First-principles data

We ran HISS+SOC on a (010)-oriented MgTe surface (Pmmn) (14.0 Å thick film) (remark: doubtful: it includes the strain energy of another functional's geometry) and found that its surface energy is 0.3 J/m2. We ran HSE on a neutral missing ruthenium atom (v_Ru) (next to 6 Hf and 2 Zr) in ordered Hf₀.₇₅Zr₀.₂₅Ru (Pmmm) (vs. pure elements, 32 atoms/cell) (remark: doubtful: it includes the strain energy of another functional's geometry) and found that its formation energy is 2.9 eV. When a neutral In vacancy (site 5 of 5) in In12GaSn3 (P4/mmm) (32-atom cell, from the pure elements) is calculated with mBEEF (remark: doubtful: it includes the strain energy of another functional's geometry), the formation energy is 0.1 eV. When a (110)-oriented NbRhSb surface (F4̄3m) (6.5 Å thick film) is calculated with r²SCAN, the work function is 4.4 eV. When SnSeO₅ (C2/c) is calculated with r2SCAN+rVV10, the calculated band gap is 2.5 eV. We ran HSE12s+SOC on a (001)-oriented Ta₂MoO₆ surface (P4₂/mnm) (8.5 Å thick film) and found that its surface energy is 2.5 J/m2. When a (100)-oriented Cs₂PtH₄ surface (P4₂/mnm) (12.2 Å thick film) is calculated with PET-OMAD-S+D3(BJ) (machine-learned potential), the surface energy is 0.3 J/m2. When a germanium-for-antimony substitution (Ge_Sb) (7-fold site) in BaSbH (P1) (1-in-12 replacement) is calculated with LDA (remark: doubtful), the net spin moment of the cell is 0.002 μB and the largest spin moment on one atom is 0.000 μB.